| crystal | case | theory | remark | modification-induced vacuum level shift, measured against the potential deep inside the slab [eV] |
|---|---|---|---|---|
| O/Si0.5Ge0.5(100)-p(2×2) (buckled dimers) at 13.1 O nm⁻², from the clean surface | 1.23 nm² cell | HSE06//r2SCAN+rVV10 | a rebuilt layer, which a real surface needn't reach; one random arrangement of the alloy; r2SCAN+rVV10 missed its lab check on level shifts | -0.51 |
| Ge(100)-(2×1) with one OH and one H on each dimer, all OH on the same side of the dimer row, after replacing 2.3 OH per nm² by Cl | 1.28 nm² cell | r2SCAN+rVV10 | this method missed its lab check on level shifts | 0.69 |
| 4H-SiC(000-1) (top C atoms each bonded to one H) after replacing 12.2 H/nm² with F | 0.98 nm² cell | RPBE//r2SCAN+rVV10 | a rebuilt layer, which a real surface needn't reach; on the hexagonally stacked one of this polytype's two terraces; r2SCAN+rVV10 missed its lab check on level shifts | 4.20 |
| initially clean GaN(10-10) after adsorption of 2.0 Cl atoms per nm² | 0.99 nm² cell | rev-vdW-DF2//r2SCAN+rVV10 | - | 0.95 |
| SrO-terminated tetragonal SrTiO3 (001), originally clean, after adsorbing 0.8 HF per square nanometre | 1.21 nm² cell | RPBE//r2SCAN+rVV10 | - | 0.53 |
| hydroxylated (0001) face of hexagonal-phase La2O3 in a rearranged configuration with OH, after exchanging 5.0 OH per square nanometer for bromine | 1.20 nm² cell | HSE06//r2SCAN+rVV10 | a rebuilt layer, which a real surface needn't reach | 2.45 |
| fluorinated anatase TiO2(001) with 4.7 terminal F per nm², after adsorption of 3.1 HF per nm² | 1.28 nm² cell | rev-vdW-DF2//r2SCAN+rVV10 | a rebuilt layer, which a real surface needn't reach | -0.59 |
| initially bare amorphous Al2O3, after adsorbing 0.9 HBr per nm² | 1.11 nm² cell | HSE06//r2SCAN+rVV10 | a rebuilt layer, which a real surface needn't reach; one patch of a glass that a learned potential made | 0.32 |
| hydroxyl-covered MgO(111) with a starting bridging OH coverage of 13.1 nm⁻², after ligand exchange of 13.1 OH per nm² for Br | 0.92 nm² cell | rev-vdW-DF2//r2SCAN+rVV10 | a rebuilt layer, which a real surface needn't reach | 3.73 |
| a rearranged form of bare monoclinic ZrO2(001), after replacing 0.9 O per nm² by S | 1.07 nm² cell | HSE06//r2SCAN+rVV10 | - | 0.10 |
| (111)-oriented bixbyite Y2O3 hydroxylated to 3.1 bridging OH per nm² and then covered with 4.1 adsorbed HCl per nm² | 1.94 nm² cell | r2SCAN+rVV10 | a rebuilt layer, which a real surface needn't reach | 1.01 |
| initially bare α-quartz SiO2(0001), closed by siloxane bridges, after replacing 0.7 O per nm² by S | 1.44 nm² cell | HSE06//r2SCAN+rVV10 | - | -0.03 |
| S-covered Si(100) at 0.8 S atoms/nm², starting from the clean p(2×2) buckled-dimer surface | 1.18 nm² cell | rev-vdW-DF2//r2SCAN+rVV10 | r2SCAN+rVV10 missed its lab check on level shifts | 0.07 |
| initially bare GaAs(110), after adsorbing 13.3 Cl per nm² | 1.35 nm² cell | r2SCAN+rVV10 | a rebuilt layer, which a real surface needn't reach; this method missed its lab check on level shifts | 1.46 |
| HBr-adsorbed Cu2O(111) (surface density 0.8 HBr nm⁻², no preadsorbed species) | 1.24 nm² cell | r2SCAN+rVV10 | a rebuilt layer, which a real surface needn't reach; its electronic state is in doubt | -0.08 |